Computed values

With DFT (LDA), we obtain for In substituting for Si (next to 1 Co, 3 Si and 3 V) in VCo2Si6 (space group P-3m1) (1 in 24) (remark: doubtful: it includes the strain energy of another functional's geometry) a substitution energy E_sub of 1.32 eV.
Calculations on B substituting for C (site 2 of 2) in Zr2CN (space group P-3m1) (1 in 9) with DFT (PBE) yield a substitution energy E_sub of 1.10 eV.
Calculations on As substituting for S in Hf2SSe3 (space group P3m1) (1 in 4) with r2SCAN+D3(BJ) (remark: doubtful) yield a substitution energy E_sub of 2.80 eV.
Calculations on a N substitutional on C (NC) (next to 3 Si and 1 Ta) in TaSiC₂ (space group R3m, No. 160) (1 in 14) with PET-MAD-S 1.6 (machine-learned potential) yield a substitution energy E_sub of -1.08 eV.
With DFT (PBEsol), we obtain for C substituting for N (site 3 of 4) in GeSi2N4 (space group P21/m) (1 in 16) a substitution energy E_sub of 3.43 eV.
Calculations on a Zr substitutional on Hf (ZrHf) in InHf₃N₄ (space group Pm3̄m, No. 221) (1 in 24) with DFT (r2SCAN) yield a substitution energy E_sub of -0.24 eV.
Calculations on a Sn substitutional on Si (SnSi) in magnesium metasilicate (space group R32, No. 155) (1 in 8) with SCAN (remark: doubtful: it includes the strain energy of another functional's geometry) yield a substitution energy E_sub of 3.57 eV.
Calculations on a Ga substitutional on Ge (GaGe) in ordered Ge₀.₂₅Si₀.₇₅ (space group R3̄m, No. 166) (1 in 8) with DFT (LDA) (remark: doubtful: it includes the strain energy of another functional's geometry) yield a substitution energy E_sub of 0.49 eV.
With MACE-MPA-0 (machine-learned potential), we obtain for a Mn substitutional on vanadium (Mn_{V}) in VFe₂N₃ (space group P3m1, No. 156) (1 in 4) a substitution energy E_sub of 1.15 eV.
With DFT (PBEsol), we obtain for an In substitutional on Zn (InZn) (next to 4 S) in Zn₃MgS₃Se (space group R3m, No. 160) (1 in 12) a substitution energy E_sub of 1.64 eV.
Calculations on As at a substitutional site (AsIn) in bcc indium metal (1 in 32) with DFT (PBE) (remark: doubtful: the k-mesh, or the interpolation on it, may be too coarse) yield a substitution energy E_sub of -0.04 eV.
With SCAN, we obtain for Sb substituting for V in VNb2CN2 (space group P-6m2) (1 in 4) (remark: doubtful: it includes the strain energy of another functional's geometry) a substitution energy E_sub of 6.22 eV.
With DFT (PBEsol), we obtain for O substituting for N (site 3 of 5) in Ga6N5P (space group Cm) (1 in 10) a substitution energy E_sub of -1.20 eV.
With PET-MAD-S 1.6 (machine-learned potential), we obtain for Mo substituting for W in tetragonal WSi2 (space group I4/mmm) (1 in 9) a substitution energy E_sub of -0.44 eV.
With DFT (PBEsol), we obtain for In substituting for Mg (site 3 of 3) in Mg5ZnO6 (space group C2/m) (1 in 10) a substitution energy E_sub of 5.13 eV.
Calculations on a Sc substitutional on Ti (ScTi) in 1T-titanium(IV) selenide (under -3.6% of biaxial strain in the (0001) plane, 1 in 9) with DFT (LDA) (remark: doubtful: it includes the strain energy of another functional's geometry) yield a substitution energy E_sub of -0.22 eV.